DFT results

| Compound | Symmetry | System | Theory | Result |
|---|---|---|---|---|
| SnCoLa3 | Pm-3m, no. 221 | - | OFR2 | cell volume per atom 28.6 Å^3/atom |
| ordered Nb0.2Ta0.8 | I4/mmm, no. 139 | - | GGA-PBEsol | single-crystal elastic constant C33 282.2 GPa; single-crystal elastic constant C44 61.22 GPa; ħω_p (directional average) 8.431 eV; intraband plasma frequency ωp (E ∥ ab) 8.658 eV; Drude plasma energy ħω_p along the c axis 7.957 eV; direction-averaged ρλ 4.465 10⁻¹⁶ Ω m² |
| BiScLu2O6 | R3, no. 146 | - | GGA-PBEsol | lowest q = 0 optical phonon frequency ν_opt (minus sign if imaginary) 100.5 cm-1; mean high-frequency relative permittivity 5.264; isotropically averaged refractive index n(λ → ∞) 2.294; birefringence n∥ − n⊥ relative to the optic axis -0.054 |
| MoCs2OF5 | I4mm, no. 107 | biaxially strained by -3.6% in the (001) plane | GGA-PBEsol | cell volume per atom 20.1 Å^3/atom |